We ran r²SCAN shifted to the HSE06 gap on Lu3 O3 P1 [C2/m] and found that its index of refraction at 13° to the a-axis for a wavelength of 589 nm is 2.52, its RI at 589 nm (42° from the c axis) is 2.65 and its n (E ∥ b, λ = 589 nm) is 3.24. We ran r²SCAN shifted to the HSE06 gap + spin-orbit coupling on potassium tetrachloroplumbate(II) (K2PbCl4) [Pbam] and found that its index of refraction along a at a wavelength of 589 nm is 1.81, its n (E ∥ b, λ = 589 nm) is 1.84 and its refractive index n in the crystallographic c direction at λ = 589 nm is 1.85. When Cl6 Na1 Rb1 Tc1 [P-31c] is calculated with r²SCAN+rVV10 shifted to the HSE06 gap, the refractive index at 589 nm (E ⊥ c) is 1.81 and the refractive index n in the crystallographic c direction at λ = 589 nm is 1.80. We ran r²SCAN+U shifted to the HSE06 gap on F3 S1 V1 [P2_1/c] and found that its RI at 589 nm (7° from the c axis) is 2.18, its n (E ∥ b, λ = 589 nm) is 3.20 and its refractive index nearly perpendicular to (100) at a wavelength of 589 nm is 3.26. We ran r²SCAN shifted to the HSE06 gap on K4 O5 Rb2 Zn2 [C2/m] and found that its RI at 589 nm (43° from the c axis) is 1.70, its n (E ∥ b, λ = 589 nm) is 1.79 and its index of refraction at 41° to the a-axis for a wavelength of 589 nm is 1.81. We ran r²SCAN+rVV10 shifted to the HSE06 gap on C6H8BaO10S2 [P-1] and found that its index of refraction at 26° to the a-axis for a wavelength of 589 nm is 1.59, its real part of the refractive index at 589 nm with the electric field 43° off the b axis is 1.81 and its RI at 589 nm (31° from the c axis) is 1.86. We ran r²SCAN+rVV10 shifted to the HSE06 gap on I2 La1 Np1 O2 [P4mm] and found that its refractive index at 589 nm (E ⊥ c) is 2.21 and its refractive index n in the crystallographic c direction at λ = 589 nm is 2.09. When KCeAlS4 [P21/m] is calculated with r²SCAN+rVV10 shifted to the HSE06 gap, the refractive index n in the crystallographic c direction at λ = 589 nm is 2.77, the n (E ∥ b, λ = 589 nm) is 3.29 and the RI (589 nm, ⊥ bc plane) is 3.17. We ran r²SCAN shifted to the HSE06 gap on Cs2NdHoO4 [P-3m1] and found that its refractive index at 589 nm (E ⊥ c) is 1.98 and its refractive index n in the crystallographic c direction at λ = 589 nm is 1.93. Experimentally, TlI (Cmcm) has a refractive index of 2.78 (at 550 nm) and a refractive index of 2.78 (at 589 nm, 298 K). When orthorhombic thallium monoiodide is calculated with r²SCAN+rVV10 shifted to the HSE06 gap, the index of refraction along a at a wavelength of 589 nm is 2.72, the n (E ∥ b, λ = 589 nm) is 2.78 and the refractive index n in the crystallographic c direction at λ = 589 nm is 2.87. When Co1 La2 O6 Sn1 [P2_1/c] is calculated with r²SCAN+U shifted to the HSE06 gap, the n(589 nm) nearly ⊥ ab is 2.09, the real part of the refractive index at 589 nm with the electric field 9° off the b axis is 2.11 and the index of refraction at 9° to the a-axis for a wavelength of 589 nm is 2.11. When H1 Hg1 I1 [C2] is calculated with r²SCAN+rVV10 shifted to the HSE06 gap, the index of refraction at 20° to the a-axis for a wavelength of 589 nm is 2.37, the n (E ∥ b, λ = 589 nm) is 2.41 and the RI at 589 nm (19° from the c axis) is 2.95.